First-principles data

Task: estimate the PBEsol result for RbCdInI4Br2 (C2) ((001) plane strained biaxially by -1.5%).
Answer: strain energy 1.434 meV per atom and mean in-plane stress σ∥ (positive = tensile) -0.353 GPa